Computed values

1. underdense amorphous InGaZnO₄ of density 4.75 g/cm³, mean spectrum of 8 random O atoms, pristine, quenched model 2, 1 eV broadening, energies calibrated against the measured ZnO peak: r²SCAN with a full core hole (remark: such values missed their lab check; a learned potential made the glass) oxygen K-edge photoabsorption onset (defined by σ reaching 0.25 Mb) 531.90 eV, centroid energy of the O K-edge absorption spectrum between 528 and 548 eV 538.44 eV, energy of the sole O K-edge XANES peak 534.9 eV